Simulation summary

Calculations on a ScCoO3 perovskite(102) slab (without spin polarization) with r2SCAN yield a surface formation energy of 2.1 J/m2. Calculations on NbTi2N4 (P-3m1) with r2SCAN yield a ρ of 5.87 g/cm^3, a ΔE vs. competing phases of 268 meV atom⁻¹, an E_coh of 6.28 eV per atom and a density of states at the Fermi energy of 0.35 per eV per atom. Calculations on a Pd8AgCs15I16Cl32(011) slab (Imm2) with r2SCAN yield a surface formation energy of 0.1 J/m2. With r2SCAN, we obtain for NiBe3Zn2 (R-3m) a ρ of 5.93 g/cm^3, a ΔE vs. competing phases of 29 meV atom⁻¹, an E_coh of 3.36 eV per atom and a density of states at the Fermi energy of 0.23 per eV per atom. With r2SCAN, we obtain for an Al14Ga13Ge2As27(02-21) slab (R3) (remark: may be polar) a surface formation energy of 1.1 J/m2. With r2SCAN, we obtain for a Sc2CBi(0001) slab (R-3m) (remark: on the Sc side of (0001), next to Sc) a final-state energy for H2 dissociation onto adjacent sites (r2SCAN) of -2.01 eV. Calculations on B2C3N6 (R-3c) with HSE06 yield a volume per atom of 21 Å³ per atom. With r2SCAN with independent particles and HSE06's gap, where absorption reaches 1 per μm, we obtain for Zn2Li5N3 (R-3m) (gap: HSE06, wavelength: 589, thickness: 500) (remark: by direct transitions alone, 0.34 eV above the indirect gap) a photon energy at α = 1 × 10⁴ cm⁻¹ of 1.98 eV.